Computed values

r2SCAN predicts that a neutral palladium-on-copper antisite (site 1 of 3) in Sn4Cu3Au4Pd in C2/m (36-atom supercell) has a mean outward NN displacement Δr around the defect of 0.031 angstrom and a maximum host-atom displacement of 0.165 angstrom. LDA gives a neutral silicon-site vacancy in Ge7Si in R3 (32-atom supercell) a mean outward NN displacement Δr around the defect of -0.382 angstrom and a maximum host-atom displacement of 1.122 angstrom. PBEsol gives a neutral silicon-on-germanium antisite (site 2 of 2) in GeSiO4 in Pmmm (36-atom supercell) a mean outward NN displacement Δr around the defect of -0.067 angstrom and a maximum host-atom displacement of 0.081 angstrom. LDA predicts that a neutral scandium-site vacancy in scandium aluminate in R-3 (40-atom supercell) has a mean outward NN displacement Δr around the defect of 0.132 angstrom and a maximum host-atom displacement of 0.213 angstrom. PBE+D3(BJ) gives a neutral selenium-on-bismuth antisite in Bi2Te2Se in R-3m (35-atom supercell) a mean outward NN displacement Δr around the defect of 0.034 angstrom and a maximum host-atom displacement of 0.080 angstrom. r2SCAN predicts that a neutral boron-site vacancy in ScBC in P63/mmc (24-atom supercell) has a mean outward NN displacement Δr around the defect of 0.069 angstrom and a maximum host-atom displacement of 0.091 angstrom. PBEsol gives a neutral zirconium-site vacancy in anatase-type zirconium dioxide (30-atom supercell) a mean outward NN displacement Δr around the defect of 0.208 angstrom and a maximum host-atom displacement of 0.362 angstrom. PBE gives a neutral Pd vacancy in PtPdGe2 in Pmn21 (32-atom cell) a mean outward NN displacement Δr around the defect of -0.081 angstrom and a maximum host-atom displacement of 0.221 angstrom. LDA predicts that a neutral Al vacancy in AlSb in F-43m (32-atom cell) has a mean outward NN displacement Δr around the defect of -0.394 angstrom and a maximum host-atom displacement of 0.394 angstrom. r2SCAN+D3(BJ) predicts that a neutral sulfur-site vacancy (site 1 of 3) in TiHf3S8 in P2/m (24-atom supercell) has a mean outward NN displacement Δr around the defect of 0.344 angstrom and a maximum host-atom displacement of 0.356 angstrom. rVV10 gives a neutral germanium-on-selenium antisite in α-germanium monoselenide (32-atom supercell) a mean outward NN displacement Δr around the defect of 0.065 angstrom and a maximum host-atom displacement of 0.238 angstrom. PBEsol predicts that a neutral magnesium-on-silicon antisite in SnMg2SiN4 in I-4 (40-atom supercell) has a mean outward NN displacement Δr around the defect of 0.267 angstrom and a maximum host-atom displacement of 0.268 angstrom. PBEsol gives a neutral strontium-site vacancy in STO in Amm2 (40-atom supercell) a mean outward NN displacement Δr around the defect of 0.081 angstrom and a maximum host-atom displacement of 0.121 angstrom. PBEsol predicts that a neutral magnesium-site vacancy in Zn2MgS3 in P3m1 (24-atom supercell) has a mean outward NN displacement Δr around the defect of -0.101 angstrom and a maximum host-atom displacement of 0.121 angstrom. PBE predicts that a neutral hafnium-site vacancy (4-fold site) in SnHf2SiO8 in I-4m2 (24-atom supercell) has a mean outward NN displacement Δr around the defect of 0.019 angstrom and a maximum host-atom displacement of 0.249 angstrom. r2SCAN+D3(BJ) predicts that a neutral mercury-site vacancy in hexagonal mercury(II) oxide in P3121 (24-atom supercell) has a mean outward NN displacement Δr around the defect of 0.539 angstrom and a maximum host-atom displacement of 0.798 angstrom. PBEsol predicts that a neutral N vacancy in rock-salt HfN in Fm-3m (32-atom cell) has a mean outward NN displacement Δr around the defect of 0.001 angstrom and a maximum host-atom displacement of 0.022 angstrom. PBE gives a neutral tantalum-site vacancy (site 1 of 3) in NbTa3Si4C8 in P3m1 (48-atom supercell) a mean outward NN displacement Δr around the defect of 0.084 angstrom and a maximum host-atom displacement of 0.136 angstrom. r2SCAN gives a neutral Ge vacancy (site 1 of 8) in SiGe in P21 (32-atom cell) a mean outward NN displacement Δr around the defect of -0.229 angstrom and a maximum host-atom displacement of 0.290 angstrom. PBE predicts that a neutral magnesium-on-silicon antisite in Mg4SiGe in P4/mmm (24-atom supercell) has a mean outward NN displacement Δr around the defect of 0.082 angstrom and a maximum host-atom displacement of 0.082 angstrom. PBE gives a neutral beryllium-on-zinc antisite in ZnBeSe2 in P3m1 (36-atom supercell) a mean outward NN displacement Δr around the defect of -0.166 angstrom and a maximum host-atom displacement of 0.175 angstrom. PBE gives a neutral gallium-on-phosphorus antisite in Ga4P3As in R-3m (32-atom supercell) a mean outward NN displacement Δr around the defect of 0.102 angstrom and a maximum host-atom displacement of 0.113 angstrom. r2SCAN gives a neutral phosphorus-on-nitrogen antisite (site 1 of 3) in Nb3TaPN3 in Pm (32-atom supercell) a mean outward NN displacement Δr around the defect of 0.111 angstrom and a maximum host-atom displacement of 0.128 angstrom. PBE gives a neutral nickel-site vacancy in CrB-type nickel monoboride (24-atom supercell) a mean outward NN displacement Δr around the defect of -0.005 angstrom and a maximum host-atom displacement of 0.092 angstrom. PBEsol predicts that a neutral barium-site vacancy in InAuBaAs2 in P3m1 (30-atom supercell) has a mean outward NN displacement Δr around the defect of -0.012 angstrom and a maximum host-atom displacement of 0.077 angstrom. PBEsol gives a neutral lutetium-site vacancy (next to 2 Ni) in CdNiLu4 in F-43m (24-atom supercell) a mean outward NN displacement Δr around the defect of -0.025 angstrom and a maximum host-atom displacement of 0.093 angstrom. PBE+D3(BJ) gives a neutral selenium-site vacancy (next to 2 Ti and 1 Zr) in TiZrSe4 in P2/m ((100)-oriented, in-plane biaxial strain of +2.4%, supercell size 24 atoms) a mean outward NN displacement Δr around the defect of 0.381 angstrom and a maximum host-atom displacement of 0.397 angstrom. PBE gives a neutral sulfur-site vacancy in Cd2SSe in R-3m (28-atom supercell) a mean outward NN displacement Δr around the defect of 0.233 angstrom and a maximum host-atom displacement of 0.248 angstrom. PBE predicts that a neutral nickel-on-silicon antisite (next to 2 Co, 4 Si and 2 Ti) in NiCoTi2Si8 in Cmmm (24-atom supercell) has a mean outward NN displacement Δr around the defect of -0.015 angstrom and a maximum host-atom displacement of 0.044 angstrom. PBE predicts that a neutral B-on-P antisite in BAlPSb in Pmm2 (32-atom cell) (remark: doubtful: the result may have an error that comes from the set-up or the analysis) has a mean outward NN displacement Δr around the defect of -0.208 angstrom. PBE predicts that a neutral niobium-on-iron antisite in Fe4NbZr in F-43m (24-atom supercell) has a mean outward NN displacement Δr around the defect of 0.057 angstrom and a maximum host-atom displacement of 0.077 angstrom. PBE predicts that a neutral aluminum-site vacancy in AlGa3N4 in P3m1 (32-atom supercell) has a mean outward NN displacement Δr around the defect of 0.248 angstrom and a maximum host-atom displacement of 0.275 angstrom.